{"formula": "NH2/NH-terminated β-Si3N4(0001) (6.0 and 6.0 nm⁻², respectively)", "case": "reaction N-Ti(NH2)2(NMe2)* + NH3 → N-Ti(NH2)3* + HNMe2 (co-reactant's ligand exchange; following N-H* + Ti(NMe2)4 → N-Ti(NMe2)3* + HNMe2 and then N-Ti(NMe2)3* + NH3 → N-Ti(NH2)(NMe2)2* + HNMe2 and then N-Ti(NH2)(NMe2)2* + NH3 → N-Ti(NH2)2(NMe2)* + HNMe2; the grafted Ti is bonded to one NH of the surface), 1.50 nm² cell", "xc": "HSE06-D3(BJ)//r2SCAN+rVV10", "computed initial band gap E_g of the thin slab with its surface states [eV]": 4.13, "vacuum-referenced highest occupied level of the unreacted slab [eV]": -5.03, "lowest unoccupied orbital energy of the unreacted slab on the vacuum scale [eV]": -0.90, "computed E_LUMO − E_HOMO of the thin slab in the TS configuration (surface states counted) [eV]": 3.76, "computed E_LUMO − E_HOMO of the thin slab after the step (surface states counted, any volatile product removed) [eV]": 4.05, "highest occupied level of the slab relative to the vacuum level after the reaction and removal of any gaseous product [eV]": -4.91}
{"formula": "chlorine-passivated Si0.5Ge0.5(100)-2×1 surface with a single Cl bonded to every dimer atom", "case": "etch step H(g) → H (on the site's neighbour Si), with the surface's Ge-Si parted (the first reaction of H• near the Ge-Si back bond of (*Si)2(*SiCl)GeCl), near the site: one Si that starts bonded to Si at 2.34, Ge at 2.39, Ge at 2.40 and Ge at 2.40 Å, 1.22 nm² cell", "xc": "HSE06-D3(BJ)//r2SCAN+rVV10", "remark": "its k-points omit Γ, so the gap may be too wide; one random arrangement of the alloy; the saddle may be that of another motion", "computed thin-slab energy gap at the reaction saddle point, taking surface states into account [eV]": 1.89}